Computed values

MGGAC gives GeIBr2 [C2/m] (remark: doubtful) a conduction-band effective mass of 1.98 m₀. hybrid DFT (HSE06) gives GaAl2WHf2 [C2/m] (+4.5% shear strain between [001] and [010]) a N(E) within ~0.2 eV of E_F of 0.442 states/eV per atom, an energy relative to the unstrained structure of 10.77 meV atom⁻¹ and a shear stress of 4.411 GPa. r2SCAN+rVV10 gives Ta2WS4Se2 [P3m1] (remark: doubtful: it includes the strain energy of another functional's geometry) a formation energy from the elements of -1.03 eV atom⁻¹. DFT (LDA) gives TiGaInScO6 [R3] (on the lattice of ScInGaCrO6) a N(E) within ~0.2 eV of E_F of 0.536 states/eV per atom, a spin polarization around the Fermi energy of 92.22 % and a max. atomic spin moment m_s of 0.723 μB. DFT (PBEsol) predicts that Cd2Zn3Se3Te2 [R3m] (at 2 GPa) has an average volume per atom of 26.0 Å³/atom. DFT (PBEsol) predicts that Sc4RhCu2In [R-3m] has an average volume per atom of 17.7 Å³/atom. optB88-vdW predicts that Mo2Co3Si [P63/mmc] (remark: doubtful: it includes the strain energy of another functional's geometry) has a formation energy from the elements of -0.26 eV atom⁻¹. PET-OMat-S (machine-learned potential) gives TiRh5Ni2 [I4/mmm] a G_Hill of 111.7 GPa, a Hill-averaged Young's modulus of 285.4 GPa, a C11 of 317.5 GPa, a C12 of 160.2 GPa, a C13 of 166.8 GPa and a C33 of 300.7 GPa. DFT (PBEsol) predicts that YCaSe2 [P4/mmm] has an average volume per atom of 23.8 Å³/atom. DFT (PBEsol) gives YAg2Si2 [I4/mmm] a formation energy from the elements of -0.49 eV atom⁻¹. DFT (LDA) gives Mo3S5Se [P3m1] (remark: doubtful: it includes the strain energy of another functional's geometry) a formation energy from the elements of -1.03 eV atom⁻¹. HSE12s gives Cu2IrNi4 [C2/m] an average volume per atom of 11.4 Å³/atom.